Computed values

LaCuInGa2 in Imm2 by PET-MAD-S 1.6 (machine-learned potential) → bulk modulus B 68 GPa
monoclinic Sb2As5P5 in No. 6, 1/1 superlattice by PET-OMAD-S (machine-learned potential) → bulk modulus B 38 GPa